Calculated properties

crystal & system & functional & remark & result \\
\hline
single H-MoTe₂ sheet on a polar single sheet of Ga₂Te₃ in the α-In₂Se₃ structure type & 2×2 on √3×√3 cells, rotated by 30°, the polar layer strained to fit, the polar layer's dipole towards H-MoTe2, which lies on its fourfold side & optB86b-vdW & not checked against measurements; rough, as the gap is nearly or fully closed; sensitive to the choice of valence shells & interlayer binding energy 18.01 meV/Å^2; vertical distance between the nearest atomic planes of adjacent layers 3.760 Å \\
bilayer of H-MoSTe (S-Mo-Te from the bottom) on H-MoSTe (Te-Mo-S from the bottom) sliding from AbA BaB to AbA CbC stacking & registry given bottom first, anions in caps & optB86b-vdW & not checked against measurements; sensitive to the choice of valence shells & interlayer binding energy (in AbA CbC stacking) 25.51 meV/Å²; barrier to interlayer slip out of AbA CbC stacking 20.77 meV per unit cell; sliding barrier per area (out of AbA CbC stacking) 2.151 meV/Å²; interlayer sliding barrier starting from the AbA BaB configuration 11.84 meV per unit cell; peak interlayer shear stress (out of AbA CbC stacking) 558 MPa \\
a bilayer of HfSSe (S-Hf-Se from the bottom) sliding from AbC AcB to AbC BaC stacking & sites lettered from the bottom, anions in capitals & rev-vdW-DF2 & not checked against measurements; sensitive to the choice of valence shells & work of separation of the AbC BaC stacked bilayer 18.19 meV/Å^2; activation energy for interlayer sliding from AbC BaC stacking 14.34 meV per unit cell; sliding energy barrier per unit area, starting from AbC BaC stacking 1.226 meV/Å^2; activation energy for interlayer sliding from AbC AcB stacking 10.20 meV per unit cell; peak interlayer shear stress out of AbC BaC stacking 272 MPa \\
3-layer WS₂ with AbA BcB CaC stacking & registry given bottom first, anions in caps & optB86b-vdW & not checked against measurements; this method probably binds layers somewhat too strongly & layer-layer binding energy per vdW interface 24.99 meV/Å^2 \\
a 7-layer stack of BN in Ab Bc Ca Ab Bc Ca Ab stacking & sites lettered from the bottom, anions in capitals & optB86b-vdW & not checked against measurements; this method probably binds layers somewhat too strongly & layer-layer binding energy per vdW interface 25.72 meV/Å^2 \\
antiparallel bilayer of CdI2-type ZnBr2 on ZrSe2 sliding from AbC AcB to AbC BaC stacking & registry given bottom first, anions in caps, strained to a shared lattice constant a & rev-vdW-DF2 & not checked against measurements; sensitive to the choice of valence shells & work of separation of the AbC AcB stacked bilayer 16.14 meV/Å^2; activation energy for interlayer sliding from AbC AcB stacking 18.52 meV per unit cell; sliding energy barrier per unit area, starting from AbC AcB stacking 1.514 meV/Å^2; activation energy for interlayer sliding from AbC BaC stacking 7.40 meV per unit cell; peak interlayer shear stress out of AbC AcB stacking 315 MPa \\
a 4-layer stack of H-MoTe2 in AbA BcB CaC AcA stacking & sites lettered from the bottom, anions in capitals & rev-vdW-DF2 & not checked against measurements; sensitive to the choice of valence shells & layer-layer binding energy per vdW interface 23.22 meV/Å^2 \\
1L-ZrS₂ on polar 1L-In₂Te₃ (α-In₂Se₃ type) & 2×2/√3×√3 stacking, 30° rotation, mismatch taken up by the polar layer, its dipole and fourfold-coordinated side facing ZrS₂ & r2SCAN+rVV10 & not checked against measurements; rough, as the gap is nearly or fully closed & interlayer binding energy 13.66 meV/Å^2; vertical distance between the nearest atomic planes of adjacent layers 3.440 Å; out-of-plane electrostatic potential difference Δφ, vacuum above minus below 0.345 V; sheet density of electrons donated to ZrS₂ by the polar layer 16.28 ×10¹² cm⁻² \\
a bilayer of HfSSe (Se-Hf-S from the bottom) on ZrS2 sliding from AbC AcB to AbC BaC stacking & sites lettered from the bottom, anions in capitals, strained to a common lattice & r2SCAN+rVV10 & not checked against measurements & work of separation of the AbC AcB stacked bilayer 16.47 meV/Å^2; activation energy for interlayer sliding from AbC AcB stacking 14.28 meV per unit cell; sliding energy barrier per unit area, starting from AbC AcB stacking 1.216 meV/Å^2; activation energy for interlayer sliding from AbC BaC stacking 10.20 meV per unit cell; peak interlayer shear stress out of AbC AcB stacking 273 MPa \\
bilayer of GaSe-type GaInSe2 (Se-In-Ga-Se from the bottom) on GaSe-type GaInSe2 (Se-Ga-In-Se from the bottom) sliding from AbbA BaaB to AbbA CbbC stacking & registry given bottom first, anions in caps & DFT-LDA & not checked against measurements; the LDA lacks long-range dispersion & interlayer binding energy (in AbbA BaaB stacking) 9.65 meV/Å² \\
antiparallel CdCl₂/ZrSe₂ heterobilayer (CdCl₂ on top) sliding from AbC AcB to AbC BaC stacking & registry given bottom first, anions in caps, strained to a shared lattice constant a & rev-vdW-DF2 & not checked against measurements; sensitive to the choice of valence shells & work of separation of the AbC AcB stacked bilayer 14.72 meV/Å^2; activation energy for interlayer sliding from AbC AcB stacking 17.50 meV per unit cell; sliding energy barrier per unit area, starting from AbC AcB stacking 1.407 meV/Å^2; activation energy for interlayer sliding from AbC BaC stacking 8.12 meV per unit cell; peak interlayer shear stress out of AbC AcB stacking 295 MPa \\
bilayer of α-In₂Se₃-type In₂S₃ (fourfold side up) on α-In₂Se₃-type In₂S₃ (fourfold side down) sliding from AbBcA BaCcB to AbBcA CbAaC stacking & ε_biaxial = -4%, registry given bottom first, anions in caps & rev-vdW-DF2 & not checked against measurements; a layer's own planes slip at some shifts, so it may keep its form only by symmetry; this method probably binds layers somewhat too strongly & interlayer binding energy 16.89 meV/Å^2 \\
a bilayer of SnSSe (S-Sn-Se from the bottom) on SnSSe (Se-Sn-S from the bottom) sliding from AcB CbA to AcB AcB stacking & sites lettered from the bottom, anions in capitals & optB86b-vdW & not checked against measurements; sensitive to the choice of valence shells & interlayer binding energy (in AcB AcB stacking) 20.64 meV/Å²; sliding barrier (out of AcB AcB stacking) 34.54 meV per unit cell; sliding barrier per area (out of AcB AcB stacking) 2.835 meV/Å²; sliding barrier (out of AcB CbA stacking) 8.92 meV per unit cell; peak interlayer shear stress (out of AcB AcB stacking) 555 MPa \\
bilayer of H-WSeTe (Se-W-Te from the bottom) sliding from AbA BaB to AbA CbC stacking & registry given bottom first, anions in caps & DFT-LDA & not checked against measurements; the LDA lacks long-range dispersion & interlayer binding energy per unit area in the AbA BaB configuration 15.00 meV/Å^2 \\
stack of MoS2, WS2 and WS2 (bottom to top) in AbA BcB CbC stacking & registry given bottom first, anions in caps, strained to a shared lattice constant a & optB86b-vdW & not checked against measurements; this method probably binds layers somewhat too strongly & layer-layer binding energy per vdW interface 25.14 meV/Å^2 \\
bilayer of WSiGeN4 (N-Si-N-W-N-Ge-N from the bottom) on WSiGeN4 (N-Ge-N-W-N-Si-N from the bottom) sliding from AbBcBbA BcCaCcB to AbBcBbA CaAbAaC stacking & registry given bottom first, anions in caps & optB86b-vdW & not checked against measurements; this method probably binds layers somewhat too strongly & interlayer binding energy 27.49 meV/Å^2; sliding activation barrier Ea 13.60 meV per unit cell; lateral sliding barrier divided by the in-plane cell area 1.796 meV/Å^2 \\
180°-rotated stack of monolayer HfS₂ on monolayer GaS sliding from AbbA BaC registry to AbbA CbA registry & registry given bottom first, anions in caps, strained to a shared lattice constant a & rev-vdW-DF2 & not checked against measurements; this method probably binds layers somewhat too strongly & interlayer binding energy (in AbbA CbA stacking) 17.69 meV/Å²; ΔE_slide from AbbA CbA stacking 21.86 meV per unit cell; sliding barrier per area (out of AbbA CbA stacking) 1.939 meV/Å²; sliding energy barrier from AbbA BaC stacking 6.61 meV per unit cell \\
an antiparallel bilayer of GaS sliding from AbbA BaaB to AbbA CbbC stacking & sites lettered from the bottom, anions in capitals & rev-vdW-DF2 & not checked against measurements; this method probably binds layers somewhat too strongly & interlayer binding energy (in AbbA CbbC stacking) 15.73 meV/Å²; activation energy for sliding out of the AbbA CbbC stacking 13.21 meV per unit cell; sliding barrier per area (out of AbbA CbbC stacking) 1.177 meV/Å²; E_barrier for interlayer sliding out of AbbA BaaB stacking 12.60 meV per unit cell \\
antiparallel bilayer of H-WTe2 on ZrS2 sliding from AbC AcA to AbC BaB stacking & registry given bottom first, anions in caps, strained to a shared lattice constant a & rev-vdW-DF2 & not checked against measurements; rough, as the gap is nearly or fully closed; sensitive to the choice of valence shells & interlayer binding energy (in AbC AcA stacking) 23.25 meV/Å²; sliding barrier (out of AbC AcA stacking) 38.10 meV per unit cell; sliding barrier per area (out of AbC AcA stacking) 3.415 meV/Å²; activation energy for interlayer sliding from AbC BaB stacking 2.32 meV per unit cell; peak interlayer shear stress (out of AbC AcA stacking) 616 MPa \\
a parallel bilayer of H-WTe2 on SnS2 sliding from AbC AbA to AbC BcB stacking & sites lettered from the bottom, anions in capitals, strained to a common lattice & optB86b-vdW & not checked against measurements; rough, as the gap is nearly or fully closed; sensitive to the choice of valence shells & interlayer binding energy (in AbC BcB stacking) 23.56 meV/Å²; sliding barrier (out of AbC BcB stacking) 25.90 meV per unit cell; sliding barrier per area (out of AbC BcB stacking) 2.319 meV/Å²; sliding barrier (out of AbC AbA stacking) 15.38 meV per unit cell; peak interlayer shear stress (out of AbC BcB stacking) 525 MPa \\